First-principles data

| Formula | Symmetry | Theory | Result |
|---|---|---|---|
| Ba6 Ni1 Pd2 | C2/m | r2SCAN+rVV10 | elastic constant (C46) 2.5 GPa |
| YScHg | P21/m | r²SCAN | net spin moment (with spin-orbit coupling) 0.14 μB per formula unit |